RPBE gives S substituting for Si at the coincidence interface of Si-terminated NiSi2(111) with N-terminated TiN(111) (one solute atom per 0.88 nm², matched at 7:12 surface cells, rotated by 10.9°, TiN strained by -2.8% and -2.8%) (remark: not checked against measurements; an idealized interface, with no sites tried inside the TiN) a segregation energy from a substitutional site in bulk NiSi2 (negative if bound) (most stable site) of -1.01 eV.

DFT-r2SCAN predicts that W substituting for Ni at the Σ5 (310)[001] symmetric tilt grain boundary in fluorite NiSi2 (substituting for Ni 3.5 Å from the boundary plane, one solute atom per 0.92 nm²) (remark: not checked against measurements) has a segregation energy from a substitutional site in bulk NiSi2 (negative if bound) of 0.54 eV.

DFT-r2SCAN gives Mn_Si at the coincidence-site-lattice interface between Si-terminated NiSi2(111) and O-terminated α-quartz SiO2(0001) (substituting on the most compressed Si site, one solute atom per 0.88 nm², matched at 7:4 surface cells, rotated by 19.1°, SiO2 strained by 2.4% and 2.4%) (remark: not checked against measurements; an idealized interface, with no sites tried inside the SiO2; the partner has distorted) a segregation energy from a substitutional site in bulk NiSi2 (negative if bound) of 1.56 eV.